Q: What does HSE06 give for CrAlFeO4 (C2/c)?
A: The computed band gap Eg is 2.8 eV.